According to HSE06, a complex of a Li-for-Zn substitution and a Cu-for-Zn substitution (Li_Zn–Cu_Zn) in B4 ZnO (charge state -1, total spin 1/2, point group approx. Cs) has a net spin magnetization summed over all Cu sites of 0.80 electrons, a net spin magnetization summed over all Li sites of 0.00 electrons, a net spin magnetization summed over all O sites of 0.20 electrons and a net spin magnetization summed over all Zn sites of 0.01 electrons.